Simulation summary

Crystal  Space group  System  Theory  Remark  Result
zincblende carborundum  -  Ag-for-Si substitution (Ag_Si), N↑ − N↓ equivalent to 3 μB at q = 0 and 2 μB at q = -1  HISS + one-dimensional multiphonon theory with HSE06 coupling  the spin is unsure; from an extrapolated curve; such values missed their lab check badly, and real capture can be far faster  direct nonradiative multiphonon electron capture cross section at T = 300 K, initial charge state 0 5e-17 cm²
H3O⁺-mediated acid hydrolysis of Si(OH)3-H at the silicon–hydrogen bond in aqueous media  -  3 additional explicit water molecules, 1 M etchant, associative mechanism  PBE0-D3(BJ)/SMD//B3LYP-D4  this method missed its lab check; probably too high, as the hydronium must stay beside the bond  ΔG of the reactant complex vs. separated reactants (25 °C) 21.9 kJ mol⁻¹; ΔG for forming the first intermediate, an adduct, from the separate reactants at 25 °C 66.3 kJ mol⁻¹; ΔG of the second intermediate vs. separated reactants (adduct, 25 °C) 63.2 kJ mol⁻¹; Gibbs energy of the third transition state relative to the separated reactants (Si-H breaks and 2 H transfers, 25 °C) 113.9 kJ/mol
initially bare GaN(10-10), after adsorbing 8.1 H per nm²  -  0.99 nm² cell  r2SCAN+rVV10  -  change in vacuum level on surface modification, aligned to the potential in the slab interior -0.08 eV
HCOOH* dissociation to CHOH* + O* on PF3/Ir(111) with 2.9 PF3 species/nm²  -  A = 1.03 nm²  rev-vdW-DF2  this method missed its lab check on clean surfaces' barriers; any barrier to entering the layer is left out  Ea,app (from the gas-phase reactant) 0.22 eV
rock salt GaN with Mg on 12.5% of the cation sites and Sn on 12.5% of the cation sites  -  stress-free, one quasi-random Ga36Mg6Sn6N48 cell  PBEsol  not checked against measurements  lattice parameter a 4.290 Å
2H-moly disulfide  -  complex of a C-for-S substitution and a Re-for-Mo substitution (C_S–Re_Mo), 2H structure with measured lattice constants, Cs-symmetric defect in charge state 0  HSE06  -  C-Re bond distance at the defect site 2.025 Å
vanadium disilicide  P6222, hexagonal  N diffusing interstitially, rate-limiting transition state for 3D diffusion, N with 3 Si and 1 V neighbors  r2SCAN  rough, from a coarse k-mesh  defect relaxation volume 9.6 Å3
reaction in which aqueous H2O2 retains its O–O bond while splitting the Zr–N bond of a ZrF3-NH2 cluster mimicking an oxidized zirconium nitride surface  -  3 additional explicit waters, etchant concentration 1 mol/L, via initial coordination of the entering group to the metal  ωB97M-V/SMD//B3LYP-D4  this method missed its lab check; the change with temperature is unreliable; the metal has fewer neighbors than in many solids, so may react far more easily than its film; the metal may hold too few waters; ωB97M-V's barriers on metals are below measured ones  Δ‡G at 80 °C (greatest increase from the reactants or any preceding local minimum) 47.9 kJ mol⁻¹; log10 of the pseudo-first-order Eyring rate constant per bond in s⁻¹ at 80 °C and 1 mol/L etchant 5.8
intermediate in the aqueous oxidation of the Si-C bond of Si(OH)2F-CH2SiH3 (a cluster model of SiC or SiCO) by H2SO5  -  3 further explicit waters, etchant at 1 mol/L, its parts already together, multistep oxidation; at this point: adduct  ωB97M-V/SMD//B3LYP-D4  -  Wiberg bond index of the Si–C bond to the leaving group 0.74; IAO-derived charge of the silicon center 1.83 e; leaving C atom charge (IAO) -1.12 e
adatom of F on the Se face of free-standing Janus 2H-WSSe monolayer  -  -  r2SCAN+rVV10  -  preferred charge state when the Fermi level lies at the middle of the band gap -1 e
low-cristobalite SiO2(101) (single-silanol coverage: 4.9 nm⁻²)  -  band of the Si-O stretch of OH bonded to Si (mixed with the motion of the slab's own bonds; 2 modes per cell) at the reacting site before the step O-SiH2I* + H2O → O-SiH2(OH)* + HI (earlier: SiH2I2 binds at O-H and loses I as HI), simulation cell of 1.6 nm²  PBEsol  -  average length of the stretching bonds 1.635 Å
wurtzite aluminium nitride  P63mc, hexagonal  complex of a Zn-for-Al substitution and the Al vacancy (Zn_Al–V_Al), N↑ − N↓ equivalent to 3 μB at q = -1 and 2 μB at q = -2  HSE06 + one-dimensional multiphonon theory  the spin is unsure; the pair isn't bound at some charges; from an extrapolated curve; other routes probably dominate; such values missed their lab check badly, and real capture can be far faster  hole capture cross section by direct multiphonon emission at 300 K for the defect in charge state -2 1.2e-21 cm²; hole capture cross section by direct multiphonon emission at 150 K for the defect in charge state -2 1.4e-21 cm²; hole capture cross section by direct multiphonon emission at 450 K for the defect in charge state -2 2.2e-21 cm²; direct multiphonon rate coefficient for hole capture at T = 300 K into the defect with initial charge q = -2 1.1e-14 cm³/s; activation energy of the hole capture cross section near 300 K for charge state -2 0.02 eV
pristine Cu2O(111)  -  etch step HCl(g) → Cl (on 1 Cu) + H (on 1 O), with the surface's Cu-Cu formed, and Cu-Cu parted (HCl splitting its H-Cl bond, starting over Cu and O), in-plane cell area of 1.24 nm²  RPBE//r2SCAN+rVV10  not checked against measurements; the surface is metastable, as it has a lower form  relative energy of the product (separated reactants = 0) -1.11 eV
HN(CH3)2 adsorbed on Sc/Si-terminated ScSi(010) (axes c < a < b)  -  -  detailed balance with unit sticking on rev-vdW-DF2  this method missed its lab check on binding energies  log10 of the desorption rate constant in s⁻¹ at 200 °C 4.6; log10 of the desorption rate constant in s⁻¹ at 300 °C 6.6; log10 of the desorption rate constant in s⁻¹ at 400 °C 8.0
glassy Nb2O5  -  one N2 molecule, at rest in the deepest energy well of a single cell, centered 1.13 Å from the closest atom of the undisturbed matrix, with a closest contact of 2.66 Å between N and O  r2SCAN+rVV10  a learned potential made the glass; bonds of the glass change; the energy may include a settling of the glass  atoms-in-molecules (AIM) net molecular charge -0.05 e; molecular bond length d 1.113 Å; largest single-atom displacement of the glass network 2.61 Å; distortion energy of the glass matrix -0.55 eV
non-crystalline Ga2O3  -  Ga atom (bonded to 4 O; 3.58 Å from the defect) at an O vacancy (charge +2; the missing O was bonded to 3 Ga; nearest metals Ga at 1.6 Å, Ga at 2.0 Å, Ga at 2.1 Å, Ga at 3.6 Å and Ga at 3.6 Å)  r2SCAN  not checked against measurements; a learned potential made the glass; includes a lasting rearrangement of the glass; without the cell's charged background, about 0.2 eV higher per unit of positive charge; with the core hole its sign may differ  Ga 1s binding energy shift without final-state effects, relative to the Ga average in the defect-free film 0.20 eV; initial-state chemical shift of the Ga 1s XPS binding energy from the same atom's defect-free value -0.22 eV
reaction Rh(hfac)(CO)2(g) + 3 NH3(g) → Rh(s) + 3 HCN(g) + 4 CO(g) + 1/2 H2(g) + 6 HF(g)  -  hfac: hexafluoroacetylacetonate  CCSD(T) with measured sublimation enthalpies  -  ΔH(298 K) of reaction 3.17 eV
vacancy-compensated Al-doped ZrO2 in the antipolar Pbca structure, 12.5% Al on cation sites, 3.12% V_O on O sites  -  -2% biaxial strain relative to the polar phase's (001) plane, lowest-energy orientation for this phase, one Zr28Al4O62 SQS cell  HSE06 on r2SCAN+rVV10 geometries  not checked against measurements; the polar phase is strongly distorted  energy above the polar Pca2_1 film 24.1 meV per formula unit
N loss from HCN* to give CH* and N* on the Si-terminated (112) facet of tetragonal-phase WSi2 already covered by 12.1 N adatoms per nm²  -  A = 1.24 nm²  r2SCAN+rVV10//rev-vdW-DF2  the same calculation in rev-vdW-DF2 missed its lab check on clean surfaces' barriers; the layer has a lower arrangement that the search missed; the barrier may be too high, as the path starts above the reactants' lowest state; the saddle has no imaginary mode on a rigid slab; the surface itself rearranges; counts from the reactant's rearranged layer; the top may be too high, as its layer is in a higher form than the reactant's; may include a further rebuilding of the surface; a lower path, on which other bonds change too, may exist; the barrier may be too low, as DFT didn't follow the whole path; any barrier to entering the layer is left out  Ea,app (from the gas-phase reactant) -0.54 eV
zincblende boron nitride  -  complex of a Be-for-B substitution and a S-for-N substitution (Be_B–S_N), charge 0, atom: B with 3 N at 1.54 Å and 1 S at 1.77 Å, 1.8 Å from the defect  HSE06 ΔSCF on r2SCAN geometries  such values missed their lab check, which had only other elements  EB(B 1s) − EB(B 1s, perfect crystal) -0.21 eV
BiSbTe3  P2/m, monoclinic  N-for-Te substitution (N_Te), ordered alloy, 2n site with mixed 1 Sb / 2 Bi coordination, mean distance 3.04 Å, atoms exchanged with the pure elemental phases  r2SCAN+rVV10 with HSE06 band edges  an unsure finite-size correction; not checked against measurements  formation energy (EF = Eg/2) 2.30 eV; favoured charge state with the Fermi energy at the middle of the band gap -1 e
the gas-phase oxidative addition Ru(CO)3 + PH3 → RuH(PH2)(CO)3  -  -  ωB97X-D3(BJ)  -  Ru Hirshfeld charge (product) 0.20 e
H abstraction from Ru(CH3CH(CH2)CH3)Cl(CO)3* yielding Ru(CH3C(CH2)CH3)Cl(CO)3* + H* on Al/Ru-terminated RuAl(110)  -  -  RPBE//rev-vdW-DF2  this method puts whole depositions too far uphill; a ligand is bound by another atom than usual  reaction energy E_rxn, non-interacting separate adsorbates -0.32 eV
In4AsP3  P-43m, cubic  interstitial Pt (Pt_i), alloy with an ordered atomic arrangement  DD-RSH-CAM  a lower state may be missing; this method missed its lab check on levels  zero-phonon energy for electron capture at a centre of charge +1 0.85 eV; reorganisation energy λ for electron capture by a centre of charge +1 0.20 eV; average phonon energy for electron capture in charge state +1 27 meV; Huang–Rhys factor (lower bound) for electron capture in the +1 charge state 7.5; classical CC-diagram barrier to nonradiative electron trapping by a defect of charge +1 0.52 eV; Eem (radiative e⁻ capture, initial charge +1) 0.65 eV